Formula & Symmetry & Case & experimental value & Method & Remark & Result \\
\hline
BRbSi & C2/m, no. 12 & - & - & GGA-PBEsol & - & formation enthalpy 0.25 eV atom⁻¹ \\
ErRbO$_{2}$ & No. 166 & - & - & HSE & 4f levels left out & calculated smallest valence-to-conduction band separation at the same k-point 5.32 eV \\
AcFeO$_3$ & Pm$\bar{3}$m, no. 221 & - & - & r²SCAN+U & - & ρ$_{calc}$ 8.71 g cm⁻³; energy above the convex hull of competing phases 9 meV atom⁻¹ \\
YHBr2 & P63/mmc & - & - & HSE & - & calculated E$_g$ 4.57 eV \\
B$_2$MnV & Amm2, no. 38 & - & - & r²SCAN & - & net magnetization 0.53 Bohr magnetons per atom \\
AuNa$_4$Sb$_2$ & R$\bar{3}$m, no. 166 & - & - & r²SCAN & - & net magnetization 0.00 Bohr magnetons per atom \\
AsKMn & P4/nmm, no. 129 & transition: Néel & - & r²SCAN+rVV10 fit to orders, mean field & - & mean-field Néel temperature T_N from energy mapping 1254 K \\
Fe$_2$O$_3$·5H$_2$O & C2, no. 5 & - & - & r²SCAN+rVV10 & - & formation enthalpy -1.14 eV atom⁻¹ \\
I$_6$Na$_2$Te & R$\bar{3}$, no. 148 & - & - & rev-vdW-DF2 & - & volume 38.4 Å3/atom \\
PdH & Fm-3m & - & - & derived from PBEsol and from the RPA on formation and cohesion (on PBE's orbitals) & - & formation-energy correction from the random phase approximation 0.16 eV atom⁻¹ \\
As$_5$F$_3$O$_6$ & R3, no. 146 & - & - & GGA-PBE & - & volume 27.3 Å3/atom \\
BeLi$_4$N$_2$ & R$\bar{3}$m, no. 166 & - & - & GGA-PBE & - & formation enthalpy -0.60 eV atom⁻¹ \\
antifluorite dipotassium monoxide & - & - & density 2.33 g/cm³ (298 K), cohesive energy 189.2 kcal/mol, or 2.735 eV per atom (antifluorite) & r²SCAN & - & ρ$_{calc}$ 2.43 g cm⁻³; energy above the convex hull of competing phases -194 meV atom⁻¹; crystal binding energy relative to isolated atoms 2.68 eV atom⁻¹ \\
InSc$_2$Zr$_7$ & P2$_1$/m, no. 11 & - & - & r²SCAN & - & ρ$_{calc}$ 6.01 g cm⁻³; energy above the convex hull of competing phases 24 meV atom⁻¹; crystal binding energy relative to isolated atoms 5.15 eV atom⁻¹; D(E$_F$) 0.71 per eV per atom \\
actinium(III) fluoride & P6$_3$/m, no. 176 & - & AcF3 (LaF3 type, P-3c1): density 7.88 g/cm³ (X-ray diffraction) & r²SCAN+rVV10 & - & ρ$_{calc}$ 6.49 g cm⁻³; energy above the convex hull of competing phases 94 meV atom⁻¹; crystal binding energy relative to isolated atoms 6.16 eV atom⁻¹ \\
AsCu$_8$O$_{28}$P$_7$ & P1, no. 1 & - & - & r²SCAN & - & relative mass loss Δm/m$_0$ for the first O$_2$ release step 0.4 % \\
Cs2OsO4Br2 & R3m & - & - & r²SCAN+rVV10 & - & ρ$_{calc}$ 3.98 g cm⁻³; energy above the convex hull of competing phases 49 meV atom⁻¹; crystal binding energy relative to isolated atoms 4.16 eV atom⁻¹ \\
KTl2(CO3)Cl & P63/mmc & - & - & r²SCAN+rVV10 & - & formation enthalpy -1.50 eV atom⁻¹ \\
Cl$_3$HgTl & P3$_1$21, no. 152 & - & - & r²SCAN+rVV10 & - & formation enthalpy -0.98 eV atom⁻¹ \\
cadmium metagermanate & C222, no. 21 & - & - & r²SCAN & - & formation enthalpy -1.51 eV atom⁻¹ \\
STa$_8$Zr & P4/nmm, no. 129 & - & - & GGA-PBE & - & ρ$_{calc}$ 14.10 g cm⁻³; energy above the convex hull of competing phases 55 meV atom⁻¹; crystal binding energy relative to isolated atoms 7.71 eV atom⁻¹; D(E$_F$) 1.14 per eV per atom \\
Cl$_6$CrW & P$\bar{6}$2m, no. 189 & - & - & r²SCAN+U+rVV10 & - & formation enthalpy -1.21 eV atom⁻¹ \\
Lu2CrFeSi4 & Amm2 & no spin & - & r²SCAN & - & ρ$_{calc}$ 7.41 g cm⁻³; crystal binding energy relative to isolated atoms 4.82 eV atom⁻¹; D(E$_F$) 1.31 per eV per atom \\
OsTa$_2$W & P4$_2$/mmc, no. 131 & - & - & GGA-PBE & - & formation enthalpy -0.23 eV atom⁻¹ \\
Hf$_3$Ni$_2$ & P4/mbm, no. 127 & - & - & r²SCAN & - & net magnetization 0.00 Bohr magnetons per atom \\
sodium orthophosphate & I$\bar{4}$2d, no. 122 & metal: Na, start: crystal & - & r²SCAN & the crystal is unstable & oxidation potential vs. Na metal 3.00 V \\
Cs2InPaO5 & Imma & - & - & r²SCAN & - & volume 19.0 Å3/atom \\
Cl$_5$Cs$_3$Cu & P$\bar{1}$, no. 2 & - & - & r²SCAN+rVV10 & - & ρ$_{calc}$ 3.86 g cm⁻³; energy above the convex hull of competing phases 54 meV atom⁻¹; crystal binding energy relative to isolated atoms 3.26 eV atom⁻¹ \\
Cs2Co2O5 & R-3m & - & - & r²SCAN+U & - & formation enthalpy -1.18 eV atom⁻¹ \\
LaZnPO & P4/nmm & - & - & r²SCAN & - & ρ$_{calc}$ 5.75 g cm⁻³; crystal binding energy relative to isolated atoms 5.00 eV atom⁻¹ \\
Fe$_2$PbSe$_4$ & I422, no. 97 & - & - & r²SCAN+rVV10 & - & ρ$_{calc}$ 6.04 g cm⁻³; crystal binding energy relative to isolated atoms 3.82 eV atom⁻¹ \\
C$_2$GeInV$_4$ & P$\bar{6}$m2, no. 187 & - & - & r²SCAN & - & formation enthalpy -0.49 eV atom⁻¹ \\